According to r2SCAN+DMFT on the frontier bands at 600 K, LiBa<sub>6</sub>CaLa<sub>6</sub>NiW<sub>6</sub>O<sub>36</sub> in No. 1 (bands: r2scan, kelvin: 600) has an instantaneous on-site magnetic moment along a single axis from dynamical mean-field theory applied to the frontier bands of 1 μB.